DFT (PBEsol) gives the ScCsS2(11-20) surface (P63/mmc, hexagonal) (5.7 Å thick film) an electron affinity of 2.46 eV.

rMS-RPBEl predicts that the (0001) surface of Ca3InN3 (P63/m) (10.0 Å film) has an electron affinity of 2.74 eV.

r2SCAN meta-GGA predicts that a film, in (100) orientation, of NiYb2BaO5 (approximately 7 Å thick) (remark: doubtful; 4f levels left out) has an electron affinity of 1.71 eV.

WC predicts that the Pb2SeTe(110) surface (P2/m, monoclinic) (7.7 Å thick film) has an electron affinity of 3.90 eV.

HSE12+SOC predicts that the (110) surface of BaSiF6 (Fm-3m) (15.1 Å film) has an electron affinity of 1.84 eV.

HSE06 hybrid DFT gives the CsHO(100) surface (Pnma, orthorhombic) (8.8 Å thick film) an electron affinity of 0.63 eV.

r2SCAN meta-GGA predicts that the Pb4SSe2Te(001) surface (C2/m, monoclinic) (7.1 Å thick film) (remark: doubtful: the cell's symmetry or starting geometry may have kept it from a lower structure) has an electron affinity of 4.79 eV.

DFT (PBEsol) gives a nanosheet of RhPCl2 (remark: doubtful) an electron affinity of 4.94 eV.

HSE06 hybrid DFT gives the PtO2(001) surface (Pa-3, cubic) (7.4 Å thick film) an electron affinity of 6.50 eV.

r2SCAN meta-GGA gives the AuKTe2(100) surface (P4/mbm, tetragonal) (12.1 Å thick film) an electron affinity of 4.29 eV.

HISS predicts that a (10-11) film of AlP3 (about 10 Å thick) (remark: doubtful: this k-mesh is coarse for a metal) has an electron affinity of 3.71 eV.

HSE06 hybrid DFT gives the Pb2SSe(001) surface (P4/nmm, tetragonal) (12.3 Å thick film) an electron affinity of 3.13 eV.